Simulation summary

| formula | space group | case | theory | remark | result |
|---|---|---|---|---|---|
| chalcopyrite magnesium germanium arsenide | - | vanadium on the germanium site, 1 out of 8 | r2SCAN | - | net spin magnetic moment per cell 1 μ_B; maximum local spin moment 1.217 μ_B |
| Cu$_{2}$Sb$_{2}$S$_{5}$ | C2/m | - | PBEsol+D3 | - | computed electronic band gap 0.00 eV |
| PdPt$_{2}$AgO$_{6}$ | Cmmm | - | rSCAN | - | density of states within about 0.4 eV of the Fermi energy 0.346 states/eV per atom |
| Nb$_{3}$WMo$_{2}$ | Imma | (001) surface plane, 13.6 Å thick film | r2SCAN | - | mean nearest-neighbor separation 2.744 Å; separation of the film's two opposite outermost atomic planes 11.28 Å; min. internuclear distance 2.721 Å |
| ordered Zr$_{0.5}$Ti$_{0.5}$S$_{2}$ | P2/m | - | MACE-MPA-0+D3(BJ) (machine-learned potential) | - | mean atomic volume 20.7 Å3/atom |
| Pd8Au | I4/mmm | - | r2SCAN | - | lattice constant a 8.337 Å; unit cell dimension c 3.938 Å |
| Pt2NiSi4 | R-3m | neutral Pt-on-Si antisite (9-fold site), 28-atom cell, from the pure elements | BEEF-vdW | - | formation energy 0.15 eV |
| Sc$_{3}$NiIn$_{2}$ | P4/mmm | - | PBEsol | doubtful | magnetic moment per atom 0.06 μ_B/atom |